DFT results

amorphous SiO2 surface with an OH density of 4.1 nm⁻², reaction O-[C3H9Si]* + Hf(NEtMe)4 → O-Hf(NEtMe)3* + [C3H9Si]NEtMe (Hf(NEtMe)4 = tetrakis(ethylmethylamido)hafnium) at a full inhibitor layer of (dimethylamino)trimethylsilane (bound by SiMe3(NMe2) + H* → SiC3H9* + C2H7N; 2.8 per nm²), less one molecule per cell,, A = 1.45 nm² per cell / HSE06-D3(BJ)//r2SCAN+rVV10 (remark: not checked against measurements; one patch of a glass that a learned potential made; other bonds change too; the slab has a lower form) / reaction energy (from the separated reactants to the separated products): -2.02 eV
amorphous HfO2 surface with an OH density of 6.7 nm⁻², reaction AsH3 → AsH2* + H* (with the H going to the surface's O), 1.19 nm² supercell, gas pressure 10 Pa / transition-state theory on r2SCAN+rVV10 (remark: this method missed its lab check on sticking probabilities; a by-product's leaving isn't counted; one patch of a glass that a learned potential made; other bonds change too; the product can fall back, so it assumes a further step that takes 1 s) / log10 of the net rate per site in s⁻¹, ignoring competing reactions (150 °C): -14.2 / log10 of the net rate per site in s⁻¹, ignoring competing reactions (250 °C): -13.8 / log10 of the net rate per site in s⁻¹, ignoring competing reactions (350 °C): -13.4 / log10 of the net rate per site in s⁻¹, ignoring competing reactions (450 °C): -13.2